Simulation summary

1. ZrCd2Sb [I-4m2]: HSEsol density of states within about 0.2 eV of the Fermi level 0.361 states/eV per atom, mean Fermi velocity 5.491 10⁵ m/s
2. Ni5GaAs [P4/mmm]: PBEsol+DMFT largest lasting moment of a d shell in the paramagnet 0.038 μB, largest instantaneous moment of a d shell 1.000 μB, mass enhancement of the quasiparticles 1.367
3. rutile SnO2 [P4_2/mnm], -0.8% uniaxial strain along [110]: HSE06 calculated band gap 3.0 eV; vs experiment: SnO2 (P42/mnm): band gap = 3.5 eV (n-type electrode)
4. CH7N7O4 [Pc], at 1 GPa: HSE06+D3(BJ) (remark: doubtful) hole mass (harmonic mean over directions) 4.768 m_e
5. MoReS4 [P-6m2]: LDA density of states within about 0.2 eV of the Fermi level 0.607 states/eV per atom, largest spin moment on one atom 0.000 μB
6. Ag3Ga2AlSeS5 [P1]: r2SCAN energy of formation -0.7 eV/atom
7. In4AlN5 [Cm], -1.5% biaxial strain in the (001) plane, other dimensions held: PET-OMat-S+D3(BJ) (machine-learned potential) energy relative to the unstrained cell 6.691 meV/atom, mean in-plane stress, positive in tension -5.055 GPa
8. PbBiSbB2O7 [R3]: TASK hole mass (harmonic mean over directions) 0.676 m_e
9. HfZn3Ga3 [R-3m]: HSE06 calculated band gap 0.0 eV
10. GaBiTa2O8 [Cm]: mBJ (remark: doubtful) hole mass (harmonic mean over directions) 2.286 m_e
11. Ti2Mn4Al3 [P-3m1]: PBEsol net moment 0.3 μB/atom
12. ScNiSb [F-43m], on the lattice of LuNiSb: r2SCAN bulk modulus 80 GPa